Crystal & Space group & System & Theory & Remark & Result \\
\hline
scandium tantalum vanadium oxide (Sc2TaVO8) & I-4 & +1.5% biaxial strain in the (001) plane & r2SCAN+rVV10 & - & volume 11 Å³ per atom \\
SnZnSi2O6 & C2/c & +2.25% biaxial strain in the (100) plane, other dimensions held & rSCAN & - & hole mass (harmonic mean over directions) 5.843 m_e \\
Pt2NiAg2Cu7 intermetallic & Pmmm & -1.2% biaxial strain in the (001) plane & GGA-PBEsol & - & calculated band gap 0.0 eV \\
NbNi9In2 intermetallic & P4/mmm & on the lattice of NbNi9Al2 & GGA-PBEsol & doubtful & density of states within about 0.4 eV of the Fermi level 0.496 states/eV per atom \\
NaMgF3 & Pnma & +1.5% biaxial strain in the (001) plane & GGA-PBEsol & without LO-TO splitting & highest zone-center phonon frequency 474 cm⁻¹ \\
TiMo & Cmmm & - & r²SCAN & - & formation energy -0.1 eV per atom \\
LiInS2 & I-42d & on the lattice of LiInSe2 & PBE+D3(BJ) & - & mean electron effective mass 0.30 electron masses \\
cadmium cobalt oxide (CdCoO2) & P-4m2 & - & GGA-PBEsol & not the ground state; without LO-TO splitting & highest zone-center phonon frequency 451 cm⁻¹ \\